* CH3CH2OH* → CH3CHOH* + H* step on rhodium(111) carrying 2.5 preadsorbed N,N'-dimethylacetamidinate (Me-amd) ligands per nm², 1.57 nm² cell, Me-amd: N,N'-dimethylacetamidinate: RPBE//rev-vdW-DF2 (remark: any barrier to entering the layer is left out) TS energy vs. gas-phase reactant 1.40 eV
* heavily beryllium-doped GaP (F-43m, 1.5×10²¹ dopant atoms/cm³ on 6.25% of the gallium sites), neutral dopants arranged periodically, fixed undoped r2SCAN cell, without spin-orbit interaction: LAK on r2SCAN geometries (remark: not checked against measurements) valence band maximum relative to the Fermi level in the undoped crystal with the same hole density and a uniform neutralising background 0.321 eV
* non-crystalline HfO2 with 6.7 surface OH per nm², reaction O-H* + TaCl5 → O-TaCl4* + HCl (first ligand exchange), 1.19 nm² surface cell: rev-vdW-DF2//r2SCAN+rVV10 (remark: r2SCAN+rVV10 missed its lab check on barriers; a higher saddle may lie on the way; one patch of a glass that a learned potential made; the saddle covers only a later part of the step; the saddle covers only part of the step; the saddle may be that of another motion) ΔE‡_rev (adsorbed products) 0.73 eV
* product complex of the gas-phase ligand exchange ScBr3 + Al(N(CH3)2)3 → Sc(N(CH3)2)Br2 + Al(N(CH3)2)2Br, in the singlet electronic state: r2SCAN-D4//ωB97X-D3(BJ) (remark: not checked against measurements) 298 K enthalpy referenced to the isolated reactants -245.8 kJ mol⁻¹
* amorphous phase of La2Si2O7, one Ar atom, most stable site in a single supercell, center 2.63 Å from the nearest unperturbed host atom, shortest guest–host distance d(Ar–O) = 2.80 Å, static: r2SCAN+rVV10 (remark: a learned potential made the glass) Bader charge on Ar -0.02 e, max. atomic displ. (host atoms) 0.20 angstrom, strain energy E_strain of the host glass 0.12 eV
* the reaction Al(CH3CH(CH2)CH3)2* + RuF5* → Al(CH3CH(CH2)CH3)2F* + RuF4* on Al-terminated RuAl(100): harmonic transition-state theory on r2SCAN+rVV10//rev-vdW-DF2 (remark: the same calculation in rev-vdW-DF2 missed its lab check on barriers; only an estimate, as no saddle converged) log10 of the reverse reaction rate per site in s⁻¹ at unit coverages and 300 °C -13.0
* amorphous oxide of In and Ga in the atomic ratio 1:5, O atom (bonded to 2 Ga; to 1 In and 2 Ga without the defect; 3.68 Å from the defect) at interstitial H (charge +1; as a hydroxyl; nearest metals Ga at 2.4 Å, Ga at 2.5 Å, Ga at 2.7 Å, Ga at 2.7 Å and In at 3.5 Å): r²SCAN (remark: such values missed their lab check; a learned potential made the glass; includes a lasting rearrangement of the glass; the sign means little, as η is near 1) oxygen-17 quadrupolar coupling C_Q -4.97 MHz, EFG asymmetry parameter η 0.94
* Pd diffusion along the Σ7 (21-30)[0001] symmetric tilt grain boundary in hcp Ru: RPBE (remark: the same calculation in r2SCAN missed its lab check) Q = E_f + Em along [0001] (E_f = 0 if no defect must form) 2.96 eV, Q = E_f + Em along [4-510] (E_f = 0 if no defect must form) 3.65 eV
* zinc-blende SiGe (F-43m), vacancy of Ge next to interstitial H, an ordered alloy, net spin 1 μB at charge 0 and 0 μB at charge -1: DD-r2SCAN (remark: the same atoms are lower as another defect; the spin is unsure; a lower electronic state was found; from an extrapolated curve; such values missed their lab check) ΔE_rel at q = 0, initial geometry q = -1 0.29 eV, Huang–Rhys factor S for relaxation in charge state 0 from the geometry of charge state -1 21
* gaseous SnHF2, name: difluorohydridotin: binary-encounter-Bethe (BEB) theory on G0W0 levels//ωB97X-D3(BJ) (remark: not checked against measurements) peak position of the electron-impact ionization cross section 90 eV
* vanadium in place of an tantalum atom in amorphous Ta50Si20N30, averaged over the different sites: r²SCAN (remark: not checked against measurements; a learned potential made the glass) E_sub with μ_V and μ_Ta set to the bulk elements 0.06 eV
* hydroxyl-terminated wurtzite ZnO(0001) with bridging OH at a surface density of 5.6 nm⁻², surface O atom (bonded to H and Zn; accepting an H bond from O; 0.6 Å above the adsorbate-free surface's top heavy atom) beside intact adsorbed Si2H6, adsorbed at a surface density of 0.92 × 10¹⁴ per cm²: r2SCAN ΔSCF on r2SCAN+rVV10 geometries (remark: its lab check passed, but had no case like this; the slab has an unscreened polarization field; at best metastable, as a reacted form is lower; a bond of the surface opens) final-state term of ΔEB(O 1s) relative to the substrate peak 1.30 eV
* amorphous In-Ga-Zn-O (In:Ga:Zn = 1:4:1), O atom (bonded to 3 Ga; 3.89 Å from the defect) at interstitial H (charge +1; as a hydroxyl; nearest metals Ga at 2.4 Å, Ga at 2.4 Å, Ga at 2.8 Å, Zn at 2.9 Å and Ga at 3.0 Å): r²SCAN (remark: such values missed their lab check; a learned potential made the glass) oxygen-17 quadrupolar coupling C_Q 5.82 MHz, EFG asymmetry parameter η 0.41
* Al(111)-supported Mn3 cluster: r2SCAN+rVV10 (remark: this method missed its lab check; reactions weren't searched for, so a lower one may exist) energy of the configuration with broken surface bonds relative to the lowest-energy intact one -0.03 eV
* splitting of HfH(NH)F* into HfHF* + NH* on the mixed hafnium/nitrogen-terminated HfN(100) surface: r2SCAN+rVV10//rev-vdW-DF2 (remark: the same calculation in rev-vdW-DF2 missed its lab check) reaction barrier measured from the adsorbed reactant 2.39 eV
* α-cristobalite SiO2(101) with 4.9 Q³ silanols/nm², O atom (in C4H13N2O3Si; bonded to O and Si) of the adsorbed product of the step O-SiH(NMe2)2* + O3 → O-Si(NMe2)2(OOOH)* (earlier: SiH(NMe2)3 binds at O-H and loses NMe2 as HNMe2), adsorbed at a surface density of 0.61 × 10¹⁴ per cm²: r2SCAN on r2SCAN+rVV10 geometries (remark: the product may have lower forms) Q_Bader of O (ground state) -0.81 e